crystal	symmetry	theory	result
SrPtAgAl5	Imm2	DFT (r2SCAN)	shortest Pt–Al distance 2.41 Å; shortest Ag–Al distance 2.48 Å; shortest Sr–Ag distance 3.28 Å
tetragonal Pt9ScV2	P4/mmm	DFT (r2SCAN)	shortest V–Pt distance 2.74 Å; d_NN(Pt–Pt) 2.75 Å; shortest Sc–Pt distance 2.77 Å
BaCu2	P6/mmm	DFT (r2SCAN)	d_NN(Cu–Cu) 2.52 Å; shortest Ba–Cu distance 3.37 Å
orthorhombic LaNi3Y	Cmcm	DFT (r2SCAN)	d_NN(Ni–Ni) 2.36 Å; shortest Y–Ni distance 2.82 Å; shortest La–Ni distance 3.05 Å
tetragonal BaMgSi	P4/nmm	DFT (r2SCAN)	shortest Mg–Si distance 2.82 Å; shortest Ba–Si distance 3.46 Å
cubic CrHf2Ir	Fm-3m	DFT (r2SCAN)	shortest Hf–Cr distance 2.80 Å; shortest Hf–Ir distance 2.80 Å
monoclinic Br6CdCsPd	C2	r2SCAN+rVV10	shortest Pd–Br distance 2.48 Å; shortest Cd–Br distance 2.69 Å; shortest Cs–Br distance 3.53 Å
monoclinic PdSbTe4	P2/m	r2SCAN+rVV10	shortest Pd–Te distance 2.74 Å; shortest Sb–Te distance 2.99 Å
NaHgIn	P-6m2	DFT (r2SCAN)	shortest Hg–In distance 2.90 Å; shortest Na–Hg distance 3.36 Å
triclinic C12H12Cu3N8	P-1	r2SCAN+rVV10	shortest C–H distance 1.08 Å; shortest C–N distance 1.34 Å; shortest Cu–N distance 1.84 Å
tetragonal Ir3NbW2	P4/mmm	DFT (r2SCAN)	shortest W–Ir distance 2.72 Å; d_NN(Nb–Nb) 2.79 Å
Hf3FeAl3Si2	P-62m	DFT (r2SCAN)	shortest Fe–Al distance 2.49 Å; shortest Al–Si distance 2.56 Å; shortest Hf–Fe distance 2.63 Å